Simulation summary

Task: estimate the transition-state theory on ωB97M-V//r2SCAN+rVV10 result for the reaction O-H* + RuCp2 → O-Ru(C5H5)* + CpH (RuCp2 = bis(cyclopentadienyl)ruthenium) at a full inhibitor layer of (dimethylamino)trimethylsilane (bound by SiMe3(NMe2) + H* → SiC3H9* + C2H7N; 0.7 per nm²) on SiOCH, modeled as methylated amorphous SiO$_{2}$ with 2.8 Si-CH$_{3}$ and 1.4 OH per nm² (A = 1.45 nm², P = 10 Pa) (remark: not checked against measurements; one patch of a glass that a learned potential made; the slab may have a lower form; with estimated vibrations).
Answer: log10 of net reaction events per site per second at 150 °C, disregarding competing reactions -26.1, log10 of net reaction events per site per second at 250 °C, disregarding competing reactions -21.1 and log10 of net reaction events per site per second at 350 °C, disregarding competing reactions -17.8